Computed values

Task: estimate the HSE06 result for a vanadium atom occupying a hafnium lattice site in m-hafnium(IV) oxide (lowest-energy configuration for each charge state) (remark: not checked against measurements).
Answer: charge-state transition level (0/1−) referenced to the VBM 2.45 eV, pressure coefficient of the (0/-1) charge transition level with respect to the valence band edge 18 meV/GPa and pressure coefficient of the (0/-1) transition level relative to the conduction band, as depth below the CBM -17 meV/GPa

Q: What does B2GP-PLYP-D3(BJ)//ωB97X-D3(BJ) give for the gas-phase dissociative ionization e⁻ + Si(iPr)4 → Si(iPr)3 + iPr⁺ + 2 e⁻ (remark: not checked against measurements)?
A: The minimum energy thermochemically required for the reaction at 0 K is 10.75 eV.

Q: What does HISS give for an N dangling bond (backed by two Si) near the interface of Si3N4 on Si(001) (4.1 Å into the amorphous Si3N4 from interface 2) (remark: one site in one model; shallow levels aren't counted)?
A: The most stable charge state over the full Si bandgap is -1 e.

Task: estimate the r2SCAN+rVV10//rev-vdW-DF2 result for NH2 adsorbed on Mo(110) precovered with 2.3 (Cp) per nm² (1.75 nm² cell) (remark: the same calculation in rev-vdW-DF2 missed its lab check on clean surfaces).
Answer: formation energy ΔE_f with respect to gaseous NH3 and H2 -1.17 eV

Task: estimate the r2SCAN on r2SCAN+rVV10 geometries result for 2H-MoS2 (P63/mmc) with Ta on 2% of the Mo sites (3.7×10²⁰ cm⁻³) (bulk layered crystal, periodic array of neutral dopants, at the undoped r2SCAN+rVV10 lattice, no spin-orbit coupling) (remark: the same calculation in HSE06 missed its lab check).
Answer: hole optical mass from rigid-band filling of the pure host to the same carrier concentration 0.785 m0 and bare plasma frequency ω_p of the pristine host under rigid-band p-type doping to the same carrier density 0.805 eV

Q: What does ωB97M-V//ωB97X-D3(BJ) give for the gas-phase dissociative ionization e⁻ + NbO(OMe)3 → Nb(OMe)3⁺ + O + 2 e⁻ (remark: not checked against measurements)?
A: The minimum energy thermochemically required for the reaction at 0 K is 13.30 eV.

Q: What does ωB97M-V/SMD//B3LYP-D4 give for the aqueous-phase hydrolysis of the Si-O linkage by H3O⁺ in the Si(OH)2F-OSiH3 cluster representing SiO2 (1 further explicit water, etchant at 1 mol/L, associative path) (remark: this method missed its lab check; with so few waters the separated reactants lie too high, so the etchant seems too reactive)?
A: The relative Gibbs energy of the pre-reactive complex (25 °C, separated reactants as zero) is 27.3 kJ mol⁻¹, the free energy of the adduct intermediate relative to the isolated reactants at 25 °C is 76.1 kJ mol⁻¹ and the ΔG of the product complex vs. separated reactants (25 °C) is 51.6 kJ mol⁻¹.

Task: estimate the transition-state theory on r2SCAN+rVV10 result for RuO4 adsorbed on a full inhibitor layer of pivalic acid (bound by tBuCOOH + OH* → C5H9O2* + H2O; 2.8 per nm²) on amorphous SiO2 with 4.1 OH per 100 Å² of surface (1.45 nm² slab cell, gas phase at 10 Pa) (remark: not checked against measurements; one patch of a glass that a learned potential made; the slab has a lower form; with estimated vibrations).
Answer: log10 of the equilibrium site occupancy (fraction of sites) by the intact molecule at 250 °C, neglecting reactions -6.7

Task: estimate the harmonic transition-state theory on optB88-vdW//rev-vdW-DF2 result for CH3NCCH2* dissociation to CH3NCCH* + H* at the (10-11) surface of ruthenium (remark: the same calculation in rev-vdW-DF2 missed its lab check on barriers).
Answer: log₁₀ of the forward rate constant k_f (s⁻¹) at 200 °C 8.6, log₁₀ of the forward rate constant k_f (s⁻¹) at 300 °C 9.4, log₁₀ of the forward rate constant k_f (s⁻¹) at 400 °C 10.0, log10 of the reverse rate constant in s⁻¹ at 300 °C, per site at unit coverages 6.5 and reactive sticking coefficient at 300 °C (log10) 0.0

Q: What does RPBE//rev-vdW-DF2 give for adsorbed atomic H on Al/Ni-terminated, (110)-oriented NiAl predosed with I to a coverage of 4.3 × 10¹⁴ atoms/cm² (slab area 0.94 × 10⁻¹⁴ cm² per cell) (remark: the same calculation in rev-vdW-DF2 missed its lab check on clean surfaces)?
A: The E_form (ref. H2(g)) is 0.00 eV and the change in adsorption energy relative to the clean surface (positive = weaker binding) is 0.18 eV.

Task: estimate the r2SCAN result for hydrogen interstitial (H_i) in amorphous In-Ga oxide with In:Ga = 1:1 (q = -1, d(H–In) = 1.83 Å, d_min(H···O) = 2.53 Å) (remark: a learned potential made the glass; this method's wavenumbers just missed their lab check).
Answer: frequency of the highest harmonic H mode 1477 1/cm and Bader atomic charge of H -0.47 e

Q: What does scalar-relativistic PBE0 give for the nitrogen–molybdenum neutral-atom pair in isolation (lowest state found, referenced to the free atoms) (remark: not checked against measurements)?
A: The interaction potential at an internuclear distance of 0.45 Å is 823.1 eV, the interaction potential at an internuclear distance of 0.5 Å is 611.2 eV, the interaction potential at an internuclear distance of 0.6 Å is 348.7 eV, the interaction potential at an internuclear distance of 0.7 Å is 199.0 eV, the interaction potential at an internuclear distance of 0.8 Å is 110.4 eV and the interaction potential at an internuclear distance of 0.9 Å is 59.90 eV.

Task: estimate the r2SCAN result for La dissolved interstitially in a-SiCN:H with 39% H (total cell charge +2, mean over cells of the lowest-energy site) (remark: the glass is a bond-switching model).
Answer: QTAIM charge of La 1.69 e and total magnetic moment 1 μ_B

Q: What does transition-state theory with Eckart tunneling on PW6B95-D3(BJ)//ωB97X-D3(BJ) give for the homogeneous gas-phase protolytic reaction between SiCl4 and CH3CH(CH3)OH producing SiCl3OCH(CH3)2 and HCl (remark: the same calculation in ωB97M-V missed its lab check on rates; part of the path wasn't followed, so the barrier may be higher)?
A: The log10 of the high-pressure-limit rate constant (cm³ molecule⁻¹ s⁻¹) at 100 °C is -23.2, the log10 of the high-pressure-limit rate constant (cm³ molecule⁻¹ s⁻¹) at 200 °C is -21.5, the log10 of the high-pressure-limit rate constant (cm³ molecule⁻¹ s⁻¹) at 300 °C is -20.4 and the log10 of the high-pressure-limit rate constant (cm³ molecule⁻¹ s⁻¹) at 400 °C is -19.6.

Task: estimate the ωB97M-V//ωB97X-D3(BJ) result for the gas-phase dissociative electron attachment e⁻ + SiMeBr3 → SiBr3⁻ + CH3 (remark: not checked against measurements).
Answer: minimum energy thermochemically required for the reaction at 0 K 0.70 eV

Task: estimate the PBEsol ΔSCF on r2SCAN+rVV10 geometries result for a surface Al atom (bonded to F and 4 O, and to C of the adsorbate; 1.8 Å below the adsorbate-free surface's top heavy atom) beside intact adsorbed CO on amorphous Al2O3 with 7.2 F per nm² (coverage 0.90 per nm²) (remark: its lab check passed, but had no case like this; one small patch, and a learned potential made the glass; the surface is metastable, as it has a lower form; its calibration, in a metal, may not carry over).
Answer: E_B(Al 2p3/2) (adsorbate-free surface E_vac = 0, calibrated to one experimental line) 81.67 eV

Q: What does LC-ωPBE-D3(BJ)/SMD//B3LYP-D4 give for the wet chemical oxidation of the In-As bond in InAs (cluster model In(OH)2(H2O)-AsH2) by aqueous H2O2 (3 additional explicit water molecules, 1 M etchant, stepwise oxidation) (remark: this method missed its lab check; the change with temperature is unreliable; B3LYP-D4 and ωB97M-V disagree, so the saddle may be misplaced; the metal has fewer neighbors than in many solids, so may react far more easily than its film; the metal may hold too few waters; ωB97M-V's barriers on metals are below measured ones)?
A: The decadic logarithm of the Eyring–Polanyi rate per bond in s⁻¹ at 80 °C with etchant at 1 mol dm⁻³ is -8.4.

Task: estimate the HSE06 on r2SCAN+rVV10 geometries result for polar orthorhombic (space group No. 29) ZrO2 with Si on 3.12% of cation sites and uncompensated V_O on 3.12% of the O sublattice (stress-free cell, one SQS of composition Zr31SiO62, uniform +P to -P reversal, polar ↔ spacer layers) (remark: not checked against measurements).
Answer: polarization reversal barrier 40.2 meV per formula unit

Q: What does HSE06 ΔSCF give for the mean line of the regular O atoms inside the amorphous SiO2 on the channel's lower face in a stack of Hf0.5Zr0.5O2/SiO2/Si(001) (remark: one small model of the interface; includes this model's interface dipole)?
A: The O 1s binding energy relative to the Si valence band maximum, calibrated to one experimental peak is 531.97 eV.

Q: What does optB88-vdW//rev-vdW-DF2 give for the reaction AlI* + H* → Al* + HI* on Al-terminated θ-CuAl2(001) (remark: this method puts whole depositions too far uphill)?
A: The ΔE_r (each adsorbed species calculated separately) is 1.33 eV.

Task: estimate the scalar-relativistic Hartree-Fock result for the rubidium–yttrium neutral-atom pair in isolation (lowest state found, referenced to the free atoms) (remark: not checked against measurements).
Answer: interaction potential at an internuclear distance of 0.3 Å 9129.2 eV, interaction potential at an internuclear distance of 0.35 Å 6103.3 eV, interaction potential at an internuclear distance of 0.4 Å 4257.4 eV, interaction potential at an internuclear distance of 0.45 Å 3108.1 eV, interaction potential at an internuclear distance of 0.5 Å 2269.8 eV and interaction potential at an internuclear distance of 0.6 Å 1224.0 eV

Task: estimate the r2SCAN-D4//ωB97X-D3(BJ) result for the gas-phase EI fragmentation MoOF3 + e⁻ → [MoF3]⁺ + O + 2e⁻ (remark: not checked against measurements).
Answer: minimum energy thermochemically required for the reaction at 0 K 15.57 eV

Task: estimate the r2SCAN result for titanium(III) nitride (TiN) in Fm-3m (constant hydrostatic P = 8 GPa, tension ∥ [100], other σ_ij relaxed, σ and ε referenced to the state under P alone) (remark: past the first instability in r2SCAN).
Answer: minimum Ti–N distance at maximum stress among atoms that are neighbors in the unstrained crystal 2.05 Å and length of the longest original Ti–N bond at the stress maximum 2.41 Å

Task: estimate the r2SCAN-D4//ωB97X-D3(BJ) result for the gas-phase EI fragmentation RhF2(NH2) + e⁻ → [RhF(NH2)]⁺ + F + 2e⁻ (remark: not checked against measurements; a ground state's spin is unsure).
Answer: minimum energy thermochemically required for the reaction at 0 K 12.68 eV

Task: estimate the HSE06 result for alpha2-Au3Zn (structure relaxed with r2SCAN, axes chosen so that a > b > c).
Answer: G/A (ballistic) across (111) 0.378 ×10¹⁵ S/m²

Task: estimate the ωB97M-V//ωB97X-D3(BJ) result for the formation of H⁻ and neutral GaH2(py) by DEA to GaH3(py) in the gas phase (py: pyridine) (remark: not checked against measurements).
Answer: minimum energy thermochemically required for the reaction at 0 K 2.70 eV

Task: estimate the HSE06-D3(BJ)//r2SCAN+rVV10 result for the etch step (*Si)2(*SiH)SiF + HF(g) + H2O(g) → (*Si)(*SiH)SiF2 + *SiH + H2O(g) (HF breaking the Si-Si back bond, with H2O as the proton's relay; biaxially strained by +2%) on H/Si(100)-(2×1) with H-Si-Si-H dimers (simulation box with 1.23 nm² in-plane area) (remark: not checked against measurements).
Answer: coadsorption energy E_coads of both reactant molecules (negative = bound) -0.85 eV, reaction energy from separated reactants to separated products -0.74 eV, E(adsorbed products) − E(separated reactants) -1.08 eV and desorption energy E_des of the volatile product 0.34 eV

Task: estimate the RPBE result for Ir (fcc) sigma-3 (111)[1-10] symmetric tilt grain boundary containing Cl (1 solute atom per 0.77 nm²) (remark: only its sign in r2SCAN was checked against measurements).
Answer: change in ideal work of separation per segregant atom, Rice-Wang thermodynamic model, segregant at its most favourable site on either fracture surface (negative if embrittling) -5.75 eV

Q: What does PBEsol give for a rutile cell of 8 TiO2 formula units with 2 Ti replaced with Y and 1 O atom removed (min-energy config. found, (001) film, -2% biaxial strain, SG Imm2, ideal rutile axes, a ≤ b) (remark: not checked against measurements)?
A: The lattice parameter a is 4.662 Å, the b lattice parameter is 4.662 Å, the lattice parameter c is 3.173 Å, the volume per formula unit is 34.27 Å^3 and the maximum deviation of the cell angles from 90° is 6.3 degrees.

Q: What does r2SCAN+rVV10 give for a freestanding (0001)-oriented film of wurtzite ZnO (P63mc, 4 cation layers thick) (2×2 cell, with 1 × (O²⁻ added on the positive face and O²⁻ taken off on the negative face) per 36 Å² cell) (remark: not checked against measurements)?
A: The polar displacement in the middle of the film as a fraction of the bulk value, along the bulk displacement direction is 101 %, the absolute in-plane polar displacement of the cations with respect to the anions at mid-film is 0.000 Å and the polar displacement Δz (cation minus anion) in the central layers of the slab, toward the positive surface is 0.633 Å.

Q: What does HSE06 on r2SCAN+rVV10 geometries give for tetragonal (P42/nmc) ZrO2 with La on 12.5% of the cation sites and Ta on 12.5% of the cation sites (stress-free, one quasi-random Zr24La4Ta4O64 cell) (remark: not checked against measurements; the polar phase is strongly distorted)?
A: The ΔE_HOMO relative to the polar Pca2_1 phase, aligned at the anions is -0.05 eV and the ΔE_CBM vs polar Pca21 phase (anion alignment) is 0.06 eV.

Q: What does TASK on r2SCAN geometries give for Ge (Fd-3m) doped with 0.781 at.% substitutional Tl (3.4×10²⁰ cm⁻³) (neutral dopants arranged periodically, fixed undoped r2SCAN cell, without spin-orbit interaction, E_c evaluated at L) (remark: the same calculation in HSE06 missed its lab check)?
A: The ΔE_BM (pristine host, rigid-band model, equal hole density) is 0.450 eV, the hole optical mass from rigid-band filling of the pure host to the same carrier concentration is 0.249 m0 and the bare plasma frequency ω_p of the pristine host under rigid-band p-type doping to the same carrier density is 1.38 eV.